According to HSE06@PBE, YAlPAs (R3m) (fixed InAlPAs cell) has a calculated band gap of 2.39 eV.

According to DFT-PBEsol, AlTaO4 (C2/c) (biaxial ε_∥ = +0.75%, (001) plane) has a longest Al–X distance (X = first-shell neighbor) of 1.837 Å and a (001) out-of-plane strain of -0.803 %.

According to DFT (LDA), WMoSi4 (P2) (+3% biaxial strain in the (001) plane) (remark: doubtful: it includes the strain energy of another functional's geometry) has an elastic strain energy of 38.82 meV/atom.

According to DFT-PBE, HfZrN2 (P-6m2) has a cell length a of 3.172 Å, a lattice parameter c of 16.42 Å, a calculated density of 10.36 g/cm³, an average nearest-neighbor distance ⟨d_NN⟩ of 2.280 Å, a shortest Zr–neighbor distance in the first coordination shell of 2.287 Å and a longest Zr–X distance (X = first-shell neighbor) of 2.304 Å.